## NiWSe2Cl2 (P3m1)
r2SCAN+rVV10 results
remark: the magnetic order is undecided
net spin moment: 0.33 μB per atom

## Ni4VO4(PO4)F2 (P21)
r2SCAN+U results
site magnetic moment (max.): 1.71 μ_B
saturation magnetization: 0.00 T
FM stabilisation energy against the most favourable competing order: -8 meV per magnetic atom

## GaIn3LiP3STe (P2, No. 3)
HSE06 hybrid DFT results
calculated Eg: 1.85 eV

## AlB2-type scandium diboride (P6/mmm, No. 191)
r2SCAN meta-GGA results
ω_log (r2SCAN): 53.5 meV
London magnetic penetration depth of the defect-free crystal from r2SCAN: 41 nm
ξ0 (clean limit, r2SCAN): 6555 nm
electron–phonon coupling constant times mean square phonon energy in r2SCAN: 1171 meV²

## GaSbO4 (Cmmm)
r2SCAN meta-GGA results
modulus of rigidity (G): 110 GPa
Young's modulus: 281 GPa

## In3KMg3Na2Pb3Se12 (P2/m, No. 10)
r2SCAN meta-GGA results
static k value: 34.4

## Ba4InO12Sb3 (P4/mmm, No. 123)
r2SCAN+rVV10 results
ρ: 6.92 g/cc
E_compound − E_competing phases: 13 meV per atom
cohesive energy: 5.07 eV per atom

## Hg2In4MnSn2 (P2/m, No. 10), wavelength: 633, thickness: 10
r2SCAN meta-GGA results
minimum plasma energy over polarizations: 3.82 eV
principal plasma energy ratio ħω_p,mid/ħω_p,max: 0.85
optical reflectivity at a wavelength of 633 nm: 74 %
plasmonic FOM (−Re ε/Im ε) at 633 nm: 0.87
lightness in CIE L*a*b* colour space: 88
colour coordinate a*: 1

## scandium monocarbide (Immm, No. 71)
DFT (PBEsol) results
modulus of rigidity (G): 70 GPa
Young's modulus: 179 GPa

## B2CaHfO6 (R-3, No. 148)
r2SCAN meta-GGA results
lattice thermal conductivity κa at 300 K from r2SCAN BTE calculations: 7.77 W/m-K
phonon thermal conductivity along b at 300 K from r²SCAN Boltzmann transport calculations: 7.77 W/m-K
κL along c at 300 K (r2SCAN-BTE): 4.69 W/m-K
κ-weighted median phonon MFP (r2SCAN, BTE, 300 K): 41.5 nm
average lattice thermal conductivity κL at 300 K without isotope scattering (Boltzmann transport equation, r2SCAN): 6.86 W/m-K
fractional four-phonon contribution to the inverse lifetime of heat-carrying phonons at 300 K from Boltzmann transport theory at the r2SCAN level: 4.1 %

## Cu3K2Se3 (C2/m, No. 12)
r2SCAN+rVV10, for the best-conducting or the mean polarisation results
lowest plasmon resonance energy (max-conductivity or avg. polarization): 1.50 eV

## Zn5Ni2O9 (I41/acd), (001) surface, no spin
r2SCAN+U results
specific surface energy: 0.98 J/m²